At the r2SCAN level, a neutral Cu(i) center in ordered In0.4Ga0.4Al0.2P (Cm, No. 8) (30-atom cell, μi = μi(pure element)) shows a formation energy of 2.22 eV. At the PBE level, a neutral V(In) center in wolframite InTaO4 (24-atom cell, μi = μi(pure element)) (remark: doubtful: it includes the strain energy of another functional's geometry) shows a formation energy of 8.70 eV.